{"compound": "WNbB", "space_group": "Cmcm", "system": "wavelength: 555, thickness: 200", "method": "PBEsol", "least plasma energy over polarisations [eV]": 4.38, "ratio of the second-greatest to the greatest of the three principal plasma energies": 0.95, "reflectance at 555 nm [%]": 54, "plasmonic quality −ε1/ε2 at 555 nm": 0.00, "lightness L*": 79, "redness a*": 0.00}
{"compound": "HfTi3C4", "space_group": "R-3m", "method": "r2SCAN", "formation energy [eV/atom]": -0.97}
{"compound": "Ti2MgO4", "space_group": "I41/a", "method": "r²SCAN+U", "volume [Å³/atom]": 11.2}
{"compound": "Cu3Co3Te2O12", "space_group": "R-3", "method": "r²SCAN+U", "largest atomic moment [μB]": 2.59, "magnetisation [T]": 0.00, "lead of parallel spins over the best other order [meV per magnetic atom]": -8}